Computed values

Crystal & Symmetry & System & Theory & Remark & Result \\
\hline
ZnMnP & P4/nmm & - & r²SCAN & - & D(E) averaged from about 0.2 eV below to about 0.2 eV above E$_F$ 0.405 states/eV per atom; spin polarization near the Fermi level 53.98 %; largest atomic spin magnetic moment 2.461 μB \\
Pt2Zn2Si & P-3m1 & - & r²SCAN & - & D(E) averaged from about 0.2 eV below to about 0.2 eV above E$_F$ 0.291 states/eV per atom; orientationally averaged unscreened plasma frequency 6.423 eV; intraband plasma energy for polarisation parallel to the basal plane 6.916 eV; Drude plasma frequency for light polarized along c 5.302 eV; ρ$_{0λ}$ averaged over transport directions 11.35 10⁻¹⁶ Ω m²; in-plane ρλ product 10.15 10⁻¹⁶ Ω m² \\
MnWB4 & Immm & - & r²SCAN & - & D(E) averaged from about 0.2 eV below to about 0.2 eV above E$_F$ 0.417 states/eV per atom; spin polarization near the Fermi level 26.93 %; largest atomic spin magnetic moment 3.459 μB \\
Cu$_5$Si & P$\bar{6}$2m & uniaxial strain ∥ [11$\bar{2}$0]: -2% & HSE & - & D(E) averaged from about 0.2 eV below to about 0.2 eV above E$_F$ 0.224 states/eV per atom; strain energy 0.415 meV atom⁻¹; tension-positive uniaxial stress -0.055 GPa \\
D019 Ni$_3$In & - & (11$\bar{2}$0) plane strained biaxially by +3% & GGA-PBEsol & - & D(E) averaged from about 0.2 eV below to about 0.2 eV above E$_F$ 1.170 states/eV per atom; spin polarization near the Fermi level -40.69 %; largest atomic spin magnetic moment 0.203 μB; strain energy 19.14 meV atom⁻¹; average in-plane stress (tensile positive) 7.944 GPa \\
Pd2Cu2InSn & I4mm & +1.6% biaxial strain in the (110) plane & PBEsol+SOC & - & D(E) averaged from about 0.2 eV below to about 0.2 eV above E$_F$ 0.395 states/eV per atom \\
MoRh$_2$Cu & Pmmm & - & WC & - & D(E) averaged from about 0.2 eV below to about 0.2 eV above E$_F$ 0.632 states/eV per atom; average Fermi velocity 5.122 10⁵ m/s \\
Ag$_2$InAuSn$_2$ & P$\bar{4}$m2 & - & BLYP & - & D(E) averaged from about 0.2 eV below to about 0.2 eV above E$_F$ 0.447 states/eV per atom \\
dhcp Pd & - & uniaxial strain ∥ [11$\bar{2}$0]: -1.6% & GGA-PBEsol & - & D(E) averaged from about 0.2 eV below to about 0.2 eV above E$_F$ 2.102 states/eV per atom; average Fermi velocity 2.464 10⁵ m/s; strain energy 1.867 meV atom⁻¹; tension-positive uniaxial stress -2.892 GPa \\
Pt$_4$CuAl$_3$ & P4/mmm & with the lattice vectors of Ni$_4$CuAl$_3$ & optB86b-vdW & - & D(E) averaged from about 0.2 eV below to about 0.2 eV above E$_F$ 0.343 states/eV per atom \\
BaGaSiF & P4/nmm & - & v2-sregTM & doubtful & D(E) averaged from about 0.2 eV below to about 0.2 eV above E$_F$ 0.109 states/eV per atom \\
Y$_2$BiO$_2$ & I4/mmm & (100) plane strained biaxially by -2.4% & HSE & - & D(E) averaged from about 0.2 eV below to about 0.2 eV above E$_F$ 0.107 states/eV per atom; average in-plane stress (tensile positive) -3.083 GPa \\
SrMgAg$_5$ & I$\bar{4}$m2 & uniaxial strain ∥ [001]: -1.5% & optB88-vdW & - & D(E) averaged from about 0.2 eV below to about 0.2 eV above E$_F$ 0.374 states/eV per atom \\
NbCuNi$_6$ & Cmmm & - & vdW-DF2 & - & D(E) averaged from about 0.2 eV below to about 0.2 eV above E$_F$ 0.999 states/eV per atom \\
Hf$_2$PdAl$_3$ & R$\bar{3}$m & - & HSE & - & D(E) averaged from about 0.2 eV below to about 0.2 eV above E$_F$ 0.507 states/eV per atom \\
AlZn & Cm & on the lattice of AlCu & BEEF-vdW & - & D(E) averaged from about 0.2 eV below to about 0.2 eV above E$_F$ 0.338 states/eV per atom \\